DFT results

Ir₂Gd₂K₃O₈ in P2 was studied in r2SCAN meta-GGA, where its density ρ equals 6.83 g/cc, its E_hull (compound itself excluded from the hull) equals 100 meV per atom, its energy of cohesion equals 5.15 eV atom⁻¹ and its DOS at the Fermi level equals 0.27 per eV per atom. Experimentally, CuSCN (phase not stated) has a density of 2.846 g/cm³. Within r2SCAN meta-GGA, CuSCN in P6₃mc is found to have a density ρ of 2.98 g/cc, an E_hull (compound itself excluded from the hull) of 282 meV per atom and an energy of cohesion of 4.68 eV atom⁻¹. LiPbSbTe3 in Cm was studied in r2SCAN meta-GGA, where its density ρ equals 6.35 g/cc, its E_hull (compound itself excluded from the hull) equals 30 meV per atom and its energy of cohesion equals 2.78 eV atom⁻¹. Re₄W₃B₃ in P6₃mc was studied in r2SCAN meta-GGA, where its density ρ equals 18.00 g/cc, its E_hull (compound itself excluded from the hull) equals 5 meV per atom, its energy of cohesion equals 7.51 eV atom⁻¹ and its DOS at the Fermi level equals 0.55 per eV per atom. Within r2SCAN meta-GGA, TaThO₄Cl in P2₁/m is found to have a density ρ of 7.60 g/cc, an E_hull (compound itself excluded from the hull) of 31 meV per atom and an energy of cohesion of 7.10 eV atom⁻¹. Within DFT (PBE), Cs2SrCaBi2 in P-4m2 is found to have a density ρ of 4.59 g/cc, an E_hull (compound itself excluded from the hull) of 7 meV per atom and an energy of cohesion of 2.40 eV atom⁻¹. Mn₂SiO₅ in C2/c was studied in r2SCAN+U, where its density ρ equals 4.34 g/cc. PtAsS in P2₁3 was studied in r2SCAN meta-GGA, where its density ρ equals 9.35 g/cc, its E_hull (compound itself excluded from the hull) equals 72 meV per atom, its energy of cohesion equals 4.28 eV atom⁻¹ and its DOS at the Fermi level equals 0.54 per eV per atom. CoVO3 in Cmcm was studied in r2SCAN meta-GGA, where its density ρ equals 3.78 g/cc, its E_hull (compound itself excluded from the hull) equals 61 meV per atom and its energy of cohesion equals 5.59 eV atom⁻¹. Hf₂MgO₅ in Cmcm was studied in DFT (PBE), where its density ρ equals 7.05 g/cc, its E_hull (compound itself excluded from the hull) equals 8 meV per atom and its energy of cohesion equals 7.00 eV atom⁻¹. Y2Co3 in Cmce (no spin) was studied in r2SCAN meta-GGA, where its density ρ equals 6.96 g/cc, its energy of cohesion equals 4.42 eV atom⁻¹ and its DOS at the Fermi level equals 1.287 per eV per atom. SnCo₄Mn₃ in Im3̄m was studied in DFT (PBE), where its density ρ equals 8.57 g/cc, its E_hull (compound itself excluded from the hull) equals 57 meV per atom, its energy of cohesion equals 4.36 eV atom⁻¹ and its DOS at the Fermi level equals 0.54 per eV per atom. AlCo₃FeSi in Immm was studied in r2SCAN meta-GGA, where its density ρ equals 7.22 g/cc, its E_hull (compound itself excluded from the hull) equals -3 meV per atom, its energy of cohesion equals 4.98 eV atom⁻¹ and its DOS at the Fermi level equals 0.18 per eV per atom. Hg₃K in Pm3̄n was studied in r2SCAN meta-GGA, where its density ρ equals 8.91 g/cc, its E_hull (compound itself excluded from the hull) equals 79 meV per atom, its energy of cohesion equals 0.74 eV atom⁻¹ and its DOS at the Fermi level equals 0.59 per eV per atom. In experiments on MgCO3 (R-3c), the cohesive energy is 2707.7 kJ/mol (298 K). In experiments on MgCO3 (magnesite, R-3c), the density is 3.009 g/cm³ (calculated density). MgCO₃ in P2₁3 was studied in r2SCAN meta-GGA, where its density ρ equals 2.91 g/cc, its E_hull (compound itself excluded from the hull) equals 106 meV per atom and its energy of cohesion equals 5.67 eV atom⁻¹. Within r2SCAN+rVV10, Na2Li4S3 in P4/nmm is found to have a density ρ of 1.90 g/cc and an energy of cohesion of 3.44 eV atom⁻¹. Sn₂KCl₅ in I4/mcm was studied in r2SCAN+rVV10, where its density ρ equals 3.50 g/cc, its E_hull (compound itself excluded from the hull) equals -16 meV per atom and its energy of cohesion equals 3.32 eV atom⁻¹. Fr₃Sb₂Cl₉ in P6̄m2 was studied in r2SCAN+rVV10, where its density ρ equals 4.13 g/cc. Within r2SCAN+U, CoMnCrO4 in C2/c is found to have a density ρ of 5.15 g/cc and an E_hull (compound itself excluded from the hull) of 10 meV per atom. GeSiC2 in I-42d was studied in r2SCAN meta-GGA, where its density ρ equals 4.67 g/cc, its E_hull (compound itself excluded from the hull) equals 183 meV per atom and its energy of cohesion equals 5.91 eV atom⁻¹. Within r2SCAN meta-GGA, Al₃La₂SiH₂ in P1 is found to have a density ρ of 4.44 g/cc, an E_hull (compound itself excluded from the hull) of 38 meV per atom, an energy of cohesion of 4.05 eV atom⁻¹ and a DOS at the Fermi level of 0.35 per eV per atom. V₃TeCl₄ in Cm was studied in r2SCAN meta-GGA, where its density ρ equals 3.76 g/cc and its energy of cohesion equals 3.98 eV atom⁻¹. Eu3O3Br2 in P4/nmm was studied in DFT (PBE), where its density ρ equals 6.16 g/cc, its E_hull (compound itself excluded from the hull) equals -9 meV per atom, its energy of cohesion equals 4.89 eV atom⁻¹ and its DOS at the Fermi level equals 2.00 per eV per atom. RePN₃ in C2/c was studied in r2SCAN meta-GGA, where its density ρ equals 8.90 g/cc, its E_hull (compound itself excluded from the hull) equals -62 meV per atom and its energy of cohesion equals 5.38 eV atom⁻¹.